DFT results

Q: What does r²SCAN give for Ba3FeWN5 (space group Pnma)?
A: The volume is 20.7 Å³/atom.

Q: What does PBEsol give for Co1 Mg1 Pt2 (space group P4/mmm)?
A: The net moment is 0.00 μB/atom.

Task: estimate the r²SCAN result for Ba2 Sb2 Te5 (space group Pbam).
Answer: volume 37.9 Å³/atom

Task: estimate the the RPA on the bulk modulus (on r²SCAN's orbitals) result for Cd2 Hg1 Pt3 (space group Cmmm).
Answer: bulk modulus by the RPA 170 GPa

Q: What does r²SCAN+rVV10 give for Hf3 Te5 (space group C2/m)?
A: The energy of formation is -0.94 eV/atom.

Q: What does r²SCAN give for the (11-23) surface of SrAuAs (space group P63/mmc)?
A: The surface energy is 0.77 J/m2.

Task: estimate the r²SCAN result for Ca1 O2 Si1 (space group P2$_{1}$/m).
Answer: calculated band gap 0.49 eV

Q: What does r²SCAN give for the Os9 W1 (0001) surface (space group P6$_{3}$/mmc)?
A: The work function is 5.13 eV.

Task: estimate the r²SCAN result for Mn3RuSi (space group P4/nmm).
Answer: density 7.29 g/cm³, energy above competing phases 49 meV/atom, cohesive energy 4.45 eV/atom and states at Fermi level 0.46 per eV per atom

Q: What does r²SCAN+U give for Ti2SnRu3O12 (space group I41md)?
A: The density is 6.05 g/cm³ and the energy above competing phases is 45 meV/atom.

Q: What does r²SCAN give for the Al1 Li1 Pt2 (100) surface (space group P4/mmm)?
A: The surface energy is 1.82 J/m2.

Task: estimate the r²SCAN result for the Co1 Fe6 Pt1 Rh1 (01$\bar{1}$6) surface (space group P$\bar{3}$m1).
Answer: surface energy 2.29 J/m2

Q: What does r²SCAN+U give for GaVO3 (space group C2/c)?
A: The density is 5.17 g/cm³.

Q: What does r²SCAN+U give for Fe1 Hf1 Mg1 O6 V1 (space group R3)?
A: The density is 6.25 g/cm³ and the energy above competing phases is 62 meV/atom.

Task: estimate the RPBE against the same mixture relaxed again result for Ca11La3Sm2O14 (space group P4mm) (compare: mixture).
Answer: energy in RPBE above the mixture of its competing phases 43 meV per atom

Task: estimate the r²SCAN result for Al1 Ge3 N5 (space group C2/m).
Answer: volume 11.9 Å³/atom